Within HSE06, the (010) surface of SrY2RhO6 (P21/c) (ending in O over O, O and Y, from the bulk band edges) is found to have an ionisation energy of 5.04 eV. TlYTe2(0001) (R-3m) (top layer a half-occupied layer of Tl, then Te) was studied in r²SCAN+rVV10, where its surface relaxation Δz of the outer Tl atoms (relative to the slab center, outward positive) equals -0.38 Å. Substitutional nitrogen on the sulfur site in KTaS5 (P21/c) (4e position (0.11, 0.73, 0.74), grown under conditions most conducive to this defect) was studied in r²SCAN with HSE06 band edges, where its energy of formation for net charge +1 with the electron chemical potential at the VBM equals 2.30 eV, its energy of formation for net charge 0 with the electron chemical potential at the VBM equals 2.62 eV and its energy of formation for net charge -1 with the electron chemical potential at the VBM equals 3.72 eV. Within r²SCAN, CaLa2PtO6(10-1) (P21/c) (top layer O, then O, O and La, from the bulk band edges) is found to have an ionisation energy of 4.75 eV. Within r²SCAN+rVV10, a random alloy of Ge0.756Sn0.244Te (Fm-3m) (remark: The cell didn't keep the structure that is given, since the atoms of one kind of site moved 0.16 Å together, so its values are those of a distorted form) is found to have an average Ge–Te bond length of 3.05 Å and an average Sn–Te bond length of 3.13 Å. Mg3HfRh4(101) (P4/mmm) (top layer 2 Rh, then MgHf) was studied in r²SCAN, where its WF equals 4.21 eV. Sr3NF3(210) (Pm-3m) (top layer F (out of SrF2), then SrF (out of Sr2NF) and SrF2 and, on the other side, top layer SrN (out of Sr2NF), then SrF (out of SrF2) and Sr2NF) was studied in r²SCAN, where its mean surface energy γ equals 0.67 J/m², its energy separation of unfilled surface states below the conduction-band bottom equals 0.82 eV and its tensile surface stress averaged over both faces and all in-plane directions equals 0.8 N/m. Within r²SCAN, the (110) surface of α′-Ag3In (Pm-3m) (ending in half a plane of Ag over AgIn) is found to have a surface relaxation Δz of the outer Ag atoms (relative to the slab center, outward positive) of -0.31 Å. A defect pair of substitutional nitrogen on the oxygen site and substitutional titanium on the hafnium site in m-HfO2 was studied in HSE06 (remark: the host may rearrange around N_O–Ti_Hf(+5); the host may rearrange around N_O(+6); N_O(+6) may not be converged), where its Eb (isolated defects minus complex) for Fermi level at the host's own trapped hole's level equals 0.72 eV. An antimony-on-lanthanum antisite defect in La3SbS6 (Cmc21) (site multiplicity 8, Wyckoff letter b, coordinates 0.19, 0.4, 0.08) was studied in r²SCAN+rVV10 with HSE06 band edges (remark: further charges may be stable), where its (2+/+) thermodynamic transition level above the valence band edge equals 0.23 eV, its (2+/+) thermodynamic transition level below the conduction band edge equals 1.75 eV, its (+/0) thermodynamic transition level above the valence band edge equals 0.29 eV and its (+/0) thermodynamic transition level below the conduction band edge equals 1.70 eV. Within r²SCAN, Li7Sn2(010) (Cmmm) (top layer Sn, then Li) is found to have a surface energy σ of 0.70 J/m². Within r²SCAN with HSE06 band edges, interstitial zinc in ZnSb2O4 (P42/mbc) (remark: further charges may be stable) is found to have a (2+/0) thermodynamic transition level above the valence band edge of 2.02 eV and a (2+/0) thermodynamic transition level below the conduction band edge of 1.60 eV. A defect pair of substitutional phosphorus on the tellurium site and a cadmium-site vacancy in zincblende CdTe was studied in r²SCAN (remark: the host may rearrange around P_Te–v_Cd(+1); P_Te–v_Cd can rearrange into a lower defect), where its metastable (2+/+) thermodynamic transition level above the valence band edge equals 0.01 eV. Within r²SCAN, YScAl2(100) (P4/mmm) (top layer YSc, then 2 Al) is found to have a WF of 3.38 eV. Substitutional oxygen on the phosphorus site in B6P (R-3m) (growth conditions most conducive to defect formation) was studied in r²SCAN with HSE06 band edges, where its energy of formation for net charge +1 with the electron chemical potential at the VBM equals 2.58 eV, its energy of formation for net charge 0 with the electron chemical potential at the VBM equals 3.04 eV and its energy of formation for net charge -1 with the electron chemical potential at the VBM equals 5.28 eV. Within HSE06, ZrNb3O6(11-20) (R-3) (top layer O, then O, NbO and NbO, from the bulk band edges) is found to have an ionisation energy of 5.55 eV.